1. F-terminated m-HfO₂(1̄11) (18.3 F nm⁻²), surface Hf atom (bonded to 4 O and 4 F; 2.4 Å below the adsorbate-free surface's top heavy atom) beside reacted AlHMe2 (split into CH3Al (on F) and CH4 (with no bond to the surface)), θ = 0.76 nm⁻²: r2SCAN ΔSCF on r2SCAN+rVV10 geometries (remark: its lab check passed, but had no case like this; the surface is metastable, as it has a lower form; other products may be lower; less sure for a transition metal in a compound) ΔBE_initial(Hf 4f7/2) vs. substrate peak -0.15 eV
2. C on Si's site with added F near the interface of nitrided SiO2 on the polar faces of 4H-SiC, 3.2 Å into 4H-SiC from interface 1, Si face (0001) of 4H-SiC against nitrided SiO₂: r2SCAN (remark: one site in one model; the passivant doesn't stay bonded at the defect; not checked against measurements) binding energy (positive if bound) relative to interstitial F 7.3 Å into the 4H-SiC, Fermi level at the VBM of 4H-SiC 2.14 eV
3. intermediate of the gas-phase ligand exchange AlH(CH3CH(CH3)O)(CH3) + BH3 → AlH2(CH3CH(CH3)O) + BH2CH3, spin singlet, original and newly formed bonds coexisting: r2SCAN-D4//ωB97X-D3(BJ) (remark: not checked against measurements) relative enthalpy at 298 K (vs. separated reactants) -136.6 kJ/mol
4. reaction HfCp2Cl2(g) + 11/3 SiH2Cl2(g) → HfSi(s) + 5/3 CpH(g) + 5/3 SiHCl3(g) + SiCl2(g) + 5/6 C2H4(g) + 7/3 HCl(g): r2SCAN+rVV10//rev-vdW-DF2 (remark: this method missed its lab check, putting depositions too far uphill) ΔE_elec of reaction 5.65 eV, reaction Gibbs energy at 200 °C with all gaseous species at partial pressures of 1 bar 3.68 eV, reaction Gibbs energy at 300 °C with all gaseous species at partial pressures of 1 bar 3.27 eV, reaction Gibbs energy at 400 °C with all gaseous species at partial pressures of 1 bar 2.87 eV
5. cubic diamond (carbon), substitutional S (SC), charge +1, spin 1/2, about C3v symmetry, nucleus: S with 4 C at 1.69 to 1.82 Å, part of the defect and with the most spin: HSE06 CQ(³³S) 18.5 MHz, asymmetry of the EFG tensor 0.00, spin-up minus spin-down electron count in the atom's Voronoi cell 0.371 electrons, l = 0 projected spin population in the atom's PAW sphere 0.015 electrons, p-projected spin magnetization within the atom's PAW sphere 0.164 electrons, d-orbital spin population in the atom's PAW sphere 0.126 electrons
6. Al(N(CH3)2)2F adsorbed on Al-terminated Ni2Al3(10-11): rev-vdW-DF2 (remark: this method missed its lab check on binding energies) ΔG_ads (harmonic approximation, 200 °C, 10 Pa) -1.75 eV, ΔG_ads (harmonic approximation, 300 °C, 10 Pa) -1.43 eV, ΔG_ads (harmonic approximation, 400 °C, 10 Pa) -1.11 eV
7. a-InGaZnO (In:Ga:Zn = 2:2:1), O atom (neighbours Ga at 1.86 Å (which has 4 O), Ga at 1.87 Å (4 O), In at 2.17 Å (6 O)), non-defective cell, melt-quench realization 8, spectrum broadened by 1 eV, photon energies calibrated using the experimental ZnO peak: r2SCAN with half a core hole (remark: such values missed their lab check; a learned potential made the glass) oxygen K-edge XAS onset (0.25 Mb cross-section threshold) 532.16 eV, O K-edge absorption centroid position in the 528–548 eV window 538.98 eV, photon energy of the 1st of 2 absorption maxima at the oxygen K edge 535.7 eV, O K-edge absorption peak energy (2nd of 2 peaks) 538.8 eV
8. clean (100) facet of TiN, ordered monolayer of the carboxylic acid C12H24O3 (R-COOH → RCOO* + ½ H2, R = 11-hydroxyundecyl), areal density 3.74 nm⁻², 1-molecule supercell: rev-vdW-DF2 number of gauche dihedrals in the tail chains 0 per cell, avg. no. of bonds to substrate 2 per molecule, average distance from the adsorbate's O to the surface Ti atoms it is bonded to 2.08 angstrom
9. hydroxyl-terminated hexagonal La₂O₃(0001) with a surface OH density of 10.0 nm⁻², surface O atom (bonded to H and 2 La, and to Hf of the adsorbate; donating an H bond to O; 0.1 Å above the adsorbate-free surface's top heavy atom) beside the adsorbed product of the step O-H* + Hf(NEtMe)4 → O-Hf(NEtMe)3* + HNEtMe, θ = 0.83 nm⁻²: PBEsol ΔSCF on r2SCAN+rVV10 geometries (remark: its lab check passed, but had no case like this; one of several forms of this termination; the surface is metastable, as it has a lower form; the product may have lower forms; a little less sure, as it converged slowly) O 1s BE (vs. E_vac of the adsorbate-free surface, one-point calibration to experiment) 534.68 eV
10. HfZrO4 (Pc), Mn on Hf's site, polar orthorhombic phase, Hf and Zr in alternate (001) planes, charge 0, spin 3/2, about C1 symmetry, nucleus: O with 1 Mn at 1.90 Å, 1 Hf at 2.07 Å and 1 Zr at 2.21 Å, 1.9 Å from the atom with the most spin: HSE06 oxygen-17 hyperfine interaction tensor eigenvalue closest to zero -1.58 MHz, principal component of A(¹⁷O) with the second-largest magnitude -4.60 MHz, ¹⁷O A-tensor eigenvalue of largest magnitude 10.8 MHz, core correction A1c to the ¹⁷O Fermi-contact hyperfine coupling -1.85 MHz
11. (001)-oriented fluorinated monoclinic ZrO₂ with 7.5 bridging F per nm², recoil ejection of O from the surface, O atom 1.75 Å below the topmost atom, with 3 O-Zr bonds to the surface, 12.27 eV recoil along the outward surface normal, 1.07 nm² cell, 0 K, single trajectory: r2SCAN molecular dynamics outward z-displacement of O at time 43.21 fs 3.55 angstrom, outward z-displacement of O at time 55.35 fs 4.07 angstrom, outward z-displacement of O at time 67.43 fs 4.50 angstrom, outward z-displacement of O at time 84.11 fs 5.00 angstrom
12. In₄NiCa (Cmcm): r2SCAN (remark: not checked against measurements) ballistic-limit conductance per cross-sectional area, current crossing the (001) plane 0.448 ×10¹⁵ S/m², ballistic-limit conductance per cross-sectional area, current crossing the (100) plane 0.548 ×10¹⁵ S/m², ballistic-limit conductance per cross-sectional area, current crossing the (010) plane 0.378 ×10¹⁵ S/m², ballistic-limit conductance per cross-sectional area, current crossing the (110) plane 0.542 ×10¹⁵ S/m², ballistic-limit conductance per cross-sectional area, current crossing the (101) plane 0.523 ×10¹⁵ S/m², ballistic-limit conductance per cross-sectional area, current crossing the (011) plane 0.453 ×10¹⁵ S/m²
13. amorphous InZnO_x (In/Zn = 2/1), O atom (of a hydroxyl; neighbours Zn at 2.06 Å (which has 4 O), In at 2.23 Å (6 O), In at 2.31 Å (6 O); H at 0.980 Å; 0.98 Å from the defect) at interstitial H (charge +1; as a hydroxyl; nearest metals In at 2.6 Å, Zn at 2.6 Å, In at 2.7 Å, In at 3.1 Å and In at 3.2 Å), 1 eV broadening applied, energy calibrant: measured ZnO peak: LAK with a full core hole on r2SCAN geometries (remark: such values missed their lab check; a learned potential made the glass; includes a lasting rearrangement of the glass) oxygen K-edge XAS onset (0.25 Mb cross-section threshold) 533.54 eV, O K-edge absorption centroid position in the 528–548 eV window 539.37 eV, position of the only O K-edge absorption peak 538.0 eV
14. W vacancy (V_W) close to the interface between amorphous Al₂O₃ and the underlying monolayer WSe₂, monolayer WSe₂ side of interface 2, 3.2 Å in, site with 6 Se neighbours: HISS (remark: one site in one model; one charge is only metastable; includes a wider rearrangement of the stack; the carrier is trapped on other atoms nearby; not converged with the cell's size; a broken-symmetry spin state; the same calculation in HSE06 missed its lab check) trap level Et(-3/-4) measured from EV of the WSe₂ monolayer 2.00 eV
15. gaseous Hf(NEt2)2, name: bis(diethylamido)hafnium: G0W0@ωB97X-D3(BJ)//ωB97X-D3(BJ) (remark: not checked against measurements) EB of occupied level 1 (numbered from the HOMO, degenerate levels grouped) 5.9 eV, EB of occupied level 2 (numbered from the HOMO, degenerate levels grouped) 8.2 eV, EB of occupied level 3 (numbered from the HOMO, degenerate levels grouped) 8.5 eV, EB of occupied level 4 (numbered from the HOMO, degenerate levels grouped) 10.6 eV, EB of occupied level 5 (numbered from the HOMO, degenerate levels grouped) 11.1 eV, EB of occupied level 6 (numbered from the HOMO, degenerate levels grouped) 12.2 eV
16. gas-phase ligand exchange between PtCl₂(CO)₂ and In(CH₃)₃ to form Pt(CH₃)Cl(CO)₂ and In(CH₃)₂Cl: ωB97M-V//ωB97X-D3(BJ) Eckart κ(T) for the highest transition state at T = 100 °C 1, Eckart κ(T) for the highest transition state at T = 200 °C 1, Eckart κ(T) for the highest transition state at T = 300 °C 1, Eckart κ(T) for the highest transition state at T = 400 °C 1